DFT results

1. NbRuCoAg (Pmmm), Au substituting for Co (Au_Co), 1 out of 8: TM (remark: doubtful: it includes the strain energy of another functional's geometry) energy of substitution -0.05 eV
2. ordered NiZr₀.₂₅Ti₀.₇₅ (I4/mmm): DFT-r2SCAN formation energy -0.34 eV atom⁻¹
3. Sc₃In₃Ga₂N₈ (C2/m), S substituting for N (S_N) (site 5 of 5), 1 out of 24: DFT-HSE06 calculated largest energy gap near the Fermi level 1.861 eV, calculated highest occupied to lowest unoccupied eigenvalue gap 0.000 eV
4. Sn3Ge7Si6 (Cm): EV93 density of states N(E) averaged over approximately EF ± 0.4 eV 0.038 states/eV per atom
5. (001) Y₂Pt₆Si surface (C2/m), slab thickness = 11.7 Å: r2SCAN+SOC density of states N(E) averaged over approximately EF ± 0.2 eV 0.396 states/eV per atom
6. (100) Co₃Pt₄Ni₂ surface (C2/m), slab thickness = 7.8 Å: EAM (force field) γ_surf 2.58 J/m2
7. (100) RhCo₂Pt surface (I4̄m2), slab thickness = 7.4 Å: DFT-PBEsol vacuum work function 5.04 eV
8. Mg₃RhAl₃Si₂ (P31m), neutral interstitial B (Bᵢ), calculated in a cell of 54 atoms: DFT-r2SCAN greatest distance moved by any host atom 0.601 Å
9. YbFe₂ (P6₃/mmc): DFT-r2SCAN (remark: 4f moments left out) net magnetic moment μ 1.45 μB per atom
10. MgTaN₂ (I4₁/amd): MS-B86bl density of states N(E) averaged over approximately EF ± 0.2 eV 0.207 states/eV per atom
11. rhombohedral NdOF (R3̄m): LDA+U net magnetic moment μ 1.00 μB per atom
12. ZrNbW4 (F-43m), Hf substituting for Zr, 1 in 4: DFT-r2SCAN density of states N(E) averaged over approximately EF ± 0.4 eV 0.518 states/eV per atom